Simulation summary

1. Ta2NbN3 (space group P-62m), +3% uniaxial strain along [0001]: DFT (PBEsol) calculated band gap 0.00 eV
2. cobalt zinc telluride CoZnTe₂ (space group #115): B3LYP calculated band gap 2.21 eV